First-principles data

## Ca2YAu2AgIn3 (Amm2), (010) surface, 6.8 Å film
AM05 results
work function Φ: 2.38 eV

## Fe8Al2Si (C2/m), (100) surface, 10.0 Å film
r2SCAN results
work function Φ: 4.07 eV